- LiMgLa2Ru2Si4 (C222, orthorhombic), +3% biaxial strain parallel to (001), zero out-of-plane strain: vdW-DF2 DOS near E_F (about ±0.2 eV) 0.881 states/eV per atom, strain energy 18.21 meV per atom, average of the two in-plane principal stresses (tension taken as positive) 4.481 GPa
- Ca5Pb4Al (P4/mmm, tetragonal): PET-OMAD-S (machine-learned potential) Voigt–Reuss–Hill shear modulus 12.65 GPa, polycrystalline Young's modulus (Hill) 33.77 GPa, C11 42.53 GPa, C12 25.51 GPa, C13 32.44 GPa, C33 43.17 GPa
- AuInGeS4 (I-4, tetragonal): MACE-MPA-0+D3(BJ) (machine-learned potential) min. optical phonon freq. at Γ (imag. as negative) 23.01 cm^-1
- CuPt4Ni3 (I4/mmm, tetragonal): MACE-MPA-0 (machine-learned potential) (remark: without LO-TO splitting) highest optical phonon frequency at Γ 223 cm^-1